PET-OMAD-S (machine-learned potential) gives PtTiGe in P4/nmm (+1.5% equibiaxial strain in (001)) a volume of 18.4 Å³ per atom. v2-sregTM gives NbMnO3 in R-3c a density of states within about 0.2 eV of the Fermi level of 0.295 states/eV per atom, a spin polarisation near the Fermi level of -81.35 % and a largest spin moment on one atom of 4.316 μB. DFT-r2SCAN predicts that Pt4MgCa2Ge3 in P-4m2 ((110) plane strained biaxially by -3%, remaining dimensions unchanged) has a density of states within about 0.2 eV of the Fermi level of 0.492 states/eV per atom, an energy relative to the unstrained cell of 27.76 meV/atom and a mean in-plane stress, positive in tension of -8.472 GPa. DFT-r2SCAN gives RhMn3Ag2 in Amm2 (remark: not the ground state) a density of states within about 0.2 eV of the Fermi level of 0.518 states/eV per atom, a spin polarisation near the Fermi level of -27.29 % and a largest spin moment on one atom of 4.187 μB. When Ar (solid, Fm-3m) is measured, the band gap is 14.3 eV (solid, not at room temperature). HSE06+D3 gives bcc argon a calculated band gap of 10.19 eV. r2SCAN+D3(BJ) predicts that C9H11NS3 in P1 (remark: doubtful) has an electron effective mass of 3.14 electron masses. r2SCAN+rVV10 predicts that Al7PAs6 in R3m has an electron effective mass of 0.32 electron masses. DFT-HSE06 predicts that HgNiC6N6 in Fm-3m has a calculated smallest direct gap of 4.779 eV, a hole mass (harmonic mean over directions) of 1.085 m_e, a shear modulus (Hill average) of 6.59 GPa, a Young's modulus (Hill average) of 18.89 GPa, an elastic constant C11 of 62.05 GPa and an elastic constant C12 of 38.89 GPa. r2SCAN+D3(BJ) gives NbSn2TiSe8 in P3m1 (-1% equibiaxial strain in (0001)) a density of states within about 0.4 eV of the Fermi level of 0.269 states/eV per atom, an energy relative to the unstrained cell of 2.218 meV/atom and a mean in-plane stress, positive in tension of -1.520 GPa. DFT-r2SCAN predicts that RhBa3C3N3 in P63/m (external pressure of 2 GPa) has an electron effective mass of 0.70 electron masses. DFT-PBEsol gives Cu2NbTi3 in P4/mmm ((100) plane strained biaxially by +2.4%, remaining dimensions unchanged) (remark: doubtful) an energy relative to the unstrained cell of 13.12 meV/atom. SG4 gives AlGaCu2Se4 in Aem2 (+3.6% equibiaxial strain in (001)) a volume of 21.9 Å³ per atom. DFT-HSE06 predicts that Ge5MoRh4 in P4/mmm has a calculated band gap of 0.00 eV. r2SCAN+rVV10 gives Au5Ru4 in I4/mmm a volume of 15.6 Å³ per atom. DFT-r2SCAN gives Ga7Ge5 in Cm a formation energy of 0.21 eV per atom. MACE-MPA-0 (machine-learned potential) gives Co2Ni3Mo in P-6m2 a shear modulus (Hill average) of 76.05 GPa, a Young's modulus (Hill average) of 204.3 GPa, an elastic constant C11 of 331.1 GPa, an elastic constant C12 of 199.4 GPa, an elastic constant C13 of 131.9 GPa and an elastic constant C33 of 369.9 GPa. PET-OMAD-S (machine-learned potential) gives AgSrGe3 in I4mm a formation energy of -0.35 eV per atom. GW (G0W0 from PBEsol) gives SnCa3F2 in Cmcm (external pressure of 1 GPa) an onset of strong absorption (10 per μm) of 2.115 eV, a reflectance at 589 nm of 41.87 %, a refractive index at 589 nm of 4.629, an extinction coefficient at 589 nm of 0.412, a refractive index at 193 nm of 1.021 and an extinction coefficient at 193 nm of 1.421. PET-OMAD-S (machine-learned potential) predicts that MgAg5Zn2 in I4/mmm has a formation energy of -0.08 eV per atom. TPSSh gives MgMnSe2 in P-4m2 (at 6 GPa) a magnetic moment of 1.25 μB per atom. DFT-r2SCAN predicts that FeRuPt4Ni4 in P4mm has a density of 14.93 g/cm³, a mean distance to the nearest neighbour of 2.584 Å, a lattice constant a of 2.706 Å, a lattice constant c of 17.80 Å and a mean distance from the Ru site to its 12 nearest neighbours of 2.711 Å. r2SCAN-L predicts that PdCoGeSi3 in R3m (constrained to the CoNiGeSi3 lattice) has a density of states within about 0.2 eV of the Fermi level of 0.157 states/eV per atom. r2SCAN-L predicts that cobalt monoboride in Pnma (shear strain of +4.5% between the [100] and [010] directions) (remark: doubtful: the average over energy may be far from the value at the Fermi level itself, and can even change the other way) has a density of states within about 0.2 eV of the Fermi level of 0.209 states/eV per atom. DFT-r2SCAN gives Co4Ag in I4/m (-3% equibiaxial strain in (001)) a magnetic moment of 1.45 μB per atom.